First-principles data

Al at the symmetric Σ9 (221)[1-10] tilt GB in Cu (fcc), Cu-site substitution, solute areal density 1.3 nm⁻² by r²SCAN (remark: the solute's site lies off the boundary plane) → minimum Al-Cu distance 2.50 Å, q_Bader(Al solute) 1.69 e, solute-induced expansion normal to the boundary (relative to the clean boundary) 0.02 Å